Calculations on Fd-3m Si with [Cd_Si] = 1.5×10²¹ cm⁻³ (3.12% of lattice sites) (periodic array of neutral dopants, at the undoped r2SCAN lattice, no spin-orbit coupling) with HSE06 on r²SCAN geometries (remark: not checked against measurements; its carriers are neither clearly free nor bound; the valence band edge is ill-defined) yield a theoretical mean energy of the second-lowest minority-spin impurity band in the gap (above the valence band edge) of 0.43 eV, a theoretical bottom of the second-lowest minority-spin impurity band in the gap (above the valence band edge) of 0.18 eV, a theoretical top of the second-lowest minority-spin impurity band in the gap (above the valence band edge) of 0.92 eV, a filling of the second-lowest minority-spin impurity band in the gap of 13 %, a share on Cd of the second-lowest minority-spin impurity band in the gap of 21 % and a share on Cd's neighbors of the second-lowest minority-spin impurity band in the gap of 34 %.
Calculations on C-doped InAlP$_2$ (P-4m2, 1.4×10²¹ cm⁻³, 12.5% of Al sites substituted) (ordered alloy, periodic array of neutral dopants, at the undoped r2SCAN lattice, site symmetry m, no spin-orbit coupling) with LAK on r²SCAN geometries (remark: not checked against measurements; another form is close in energy, and other methods may prefer it; the valence band edge is ill-defined) yield a theoretical mean energy of the second-lowest minority-spin impurity band in the gap (above the valence band edge) of 1.69 eV, a theoretical bottom of the second-lowest minority-spin impurity band in the gap (above the valence band edge) of 1.54 eV, a theoretical top of the second-lowest minority-spin impurity band in the gap (above the valence band edge) of 1.75 eV, a filling of the second-lowest minority-spin impurity band in the gap of 0.0 %, a share on C of the second-lowest minority-spin impurity band in the gap of 34 % and a share on C's neighbors of the second-lowest minority-spin impurity band in the gap of 20 %.
With r²SCAN, we obtain for 3C-SiC:Mg (F-43m, [Mg] = 3.0×10²¹ cm⁻³, 6.25% of Si sites) (periodic array of neutral dopants, at the undoped r2SCAN lattice, no spin-orbit coupling) (remark: not checked against measurements; its carriers are neither clearly free nor bound; the valence band edge is ill-defined) a theoretical mean energy of the second-lowest minority-spin impurity band in the gap (above the valence band edge) of 0.48 eV, a theoretical bottom of the second-lowest minority-spin impurity band in the gap (above the valence band edge) of 0.32 eV, a theoretical top of the second-lowest minority-spin impurity band in the gap (above the valence band edge) of 0.70 eV, a filling of the second-lowest minority-spin impurity band in the gap of 5 %, a share on Mg of the second-lowest minority-spin impurity band in the gap of 5 % and a share on Mg's neighbors of the second-lowest minority-spin impurity band in the gap of 46 %.